{"compound": "orthorhombic AlN3Y2", "space_group": "Immm, #71", "system": "(010) in-plane biaxial strain of +2.4%, no out-of-plane cell relaxation", "method": "optB86b-vdW", "calculated energy gap [eV]": 0.7}
{"compound": "Zn5S3Te2", "space_group": "C2", "system": "+1.5% uniaxial strain along [010]", "method": "HLE16", "calculated smallest direct gap [eV]": 2.480}